DFT results

Calculations on the gas-phase dissociation AlHMeCl → AlHMe + Cl with PBE0-D3(BJ)//ωB97X-D3(BJ) (remark: not checked against measurements) yield a 0 K bond dissociation energy of 5.08 eV.
Calculations on the gas-phase dissociation Ir(Me-amd)(CO) → Ir(Me-amd) + CO (Me-amd: N,N'-dimethylacetamidinato) with PBE0-D3(BJ)//ωB97X-D3(BJ) (remark: not checked against measurements) yield a 0 K bond dissociation energy of 3.40 eV.
With CCSD(T)//ωB97X-D3(BJ), we obtain for the gas-phase dissociation nPrSH → nPr + SH (parent molecule: 1-propanethiol) (remark: not checked against measurements) a 0 K bond dissociation energy of 3.12 eV.
Calculations on the gas-phase dissociation OsMe4 → OsMe3 + CH3 with PBE0-D3(BJ)//ωB97X-D3(BJ) (remark: not checked against measurements) yield a 0 K bond dissociation energy of 2.95 eV.
With PBE0-D3(BJ)//ωB97X-D3(BJ), we obtain for Cl atom loss from gaseous CuCl(NH₃) to form Cu(NH₃) (remark: not checked against measurements) a 0 K bond dissociation energy of 4.88 eV.
With PBE0-D3(BJ)//ωB97X-D3(BJ), we obtain for the reaction ZnCl(O₂CH)(g) → ZnCl(g) + O₂CH(g) (remark: not checked against measurements) a 0 K bond dissociation energy of 4.20 eV.
With B2GP-PLYP-D3(BJ)//ωB97X-D3(BJ), we obtain for the gas-phase dissociation In(acac) → In + acac (acac: acetylacetonato) (remark: not checked against measurements) a 0 K bond dissociation energy of 4.04 eV.
Calculations on the gas-phase dissociation 1-C6H12 → CH3CH2CH2CHCHCH2 + H (parent molecule: 1-hexene) with CCSD(T)//ωB97X-D3(BJ) (remark: not checked against measurements) yield a 0 K bond dissociation energy of 3.61 eV.
With r2SCAN-D4//ωB97X-D3(BJ), we obtain for the gas-phase dissociation AlCl(NMe3) → Al(NMe3) + Cl (remark: not checked against measurements) a 0 K bond dissociation energy of 5.11 eV.
Calculations on the gas-phase dissociation H2 → H + H (parent molecule: hydrogen) with PBE0-D3(BJ)//ωB97X-D3(BJ) (remark: not checked against measurements) yield a 0 K bond dissociation energy of 4.24 eV.
With B2GP-PLYP-D3(BJ)//ωB97X-D3(BJ), we obtain for the reaction In(SiH₃)₃(g) → In(SiH₃)₂(g) + SiH₃(g) (remark: not checked against measurements) a 0 K bond dissociation energy of 2.58 eV.
With r2SCAN-D4//ωB97X-D3(BJ), we obtain for the gas-phase dissociation Mo(CO)4(SMe2) → Mo(CO)3(SMe2) + CO (remark: not checked against measurements) a 0 K bond dissociation energy of 1.80 eV.